Simulation summary

Calculations on neutral indium on the yttrium site (14-fold site) in Y6FeIn2 (space group P-62m) (27 atoms/cell) with r2SCAN yield a density of states N(E) averaged over approximately E_F ± 0.4 eV of 0.859 states/eV per atom, a spin polarisation in the vicinity of the Fermi level of 12.88 %, a net spin magnetisation per cell of 2.985 μ_B and a highest spin moment of any atom of 2.260 μ_B.

With LDA, we obtain for a neutral Ga vacancy (site 1 of 3) in Y2IrNi3Ga4 (space group P-4m2) (30-atom cell) a density of states N(E) averaged over approximately E_F ± 0.4 eV of 0.595 states/eV per atom.

Calculations on Sc substituting for In in PdIn (space group Pm-3m) (1 in 16) with AM05 yield a density of states N(E) averaged over approximately E_F ± 0.4 eV of 0.385 states/eV per atom.

With N12, we obtain for magnesium replacing chromium in L12 CrPt3 (substitution level 1/8) a density of states N(E) averaged over approximately E_F ± 0.4 eV of 1.140 states/eV per atom, a spin polarisation in the vicinity of the Fermi level of 53.16 %, a net spin magnetisation per cell of 17.8 μ_B and a highest spin moment of any atom of 2.575 μ_B.

With r2SCAN, we obtain for a neutral magnesium self-interstitial in Ca5Mg (space group P-62m) (36 atoms/cell) a density of states N(E) averaged over approximately E_F ± 0.4 eV of 1.032 states/eV per atom.

Calculations on Pt2CuIn (space group P4/mmm) with WC yield a density of states N(E) averaged over approximately E_F ± 0.4 eV of 0.271 states/eV per atom.

With r2SCAN+SOC, we obtain for S substituting for C in Hf4TiC2N3 (space group Immm) (1 in 6) a density of states N(E) averaged over approximately E_F ± 0.4 eV of 0.325 states/eV per atom.

Calculations on aluminum replacing tin in Ba3Rh4Sn4 (space group I-42m) (substitution level 1/12) with r2SCAN yield a density of states N(E) averaged over approximately E_F ± 0.4 eV of 0.544 states/eV per atom.

With r2SCAN+SOC, we obtain for Y8GeAs4S3 (space group R-3m) a density of states N(E) averaged over approximately E_F ± 0.4 eV of 0.224 states/eV per atom.

With PBEsol, we obtain for hafnium replacing scandium in ScCu6Si2 (space group P4/mmm) (substitution level 1/4) a density of states N(E) averaged over approximately E_F ± 0.4 eV of 0.339 states/eV per atom.

With r2SCAN, we obtain for strontium replacing niobium in 1T-NbSe2 (space group P-3m1) (substitution level 1/9) a density of states N(E) averaged over approximately E_F ± 0.4 eV of 0.466 states/eV per atom.

With r2SCAN, we obtain for Sb substituting for V (12-fold site) in V5S4 (space group I4/m) (1 in 15) a density of states N(E) averaged over approximately E_F ± 0.4 eV of 0.713 states/eV per atom.

With r2SCAN+D3(BJ)-ATM+SOC, we obtain for Cd substituting for Al in Ti6AlAs2 (space group P-62m) (16.7% Cd) a density of states N(E) averaged over approximately E_F ± 0.4 eV of 0.578 states/eV per atom.

With BLYP, we obtain for CaLaNi4In2 (space group Pmm2) a density of states N(E) averaged over approximately E_F ± 0.4 eV of 0.731 states/eV per atom.

Calculations on Au4InSi (space group P-1) with PBEsol yield a density of states N(E) averaged over approximately E_F ± 0.4 eV of 0.329 states/eV per atom.

Calculations on a neutral oxygen vacancy (next to 2 Nb and 1 V) in VNbO4 (space group Pmma) (24 atoms/cell) with mBEEF yield a density of states N(E) averaged over approximately E_F ± 0.4 eV of 0.357 states/eV per atom, a spin polarisation in the vicinity of the Fermi level of 51.79 %, a net spin magnetisation per cell of 6.026 μ_B and a highest spin moment of any atom of 1.642 μ_B.